HSE06 hybrid DFT run on Na4In3RhSe8 (space group R-3m) finished: excess enthalpy over a mechanical mixture of R-3m NaRhSe2 and R-3m NaInSe2 = 13.09 meV atom⁻¹
TPSS run on Na4InRh3Se8 (space group R-3m) (remark: doubtful: it includes the strain energy of another functional's geometry) finished: excess enthalpy over a mechanical mixture of R-3m NaRhSe2 and R-3m NaInSe2 = 14.20 meV atom⁻¹